Computed values

According to r2SCAN+D3(BJ)-ATM+SOC, C$_{14}$H$_{4}$Cl$_{6}$N$_{4}$ (P$\bar{1}$, No. 2) (remark: doubtful) has a conduction-band effective mass of 4.83 m0.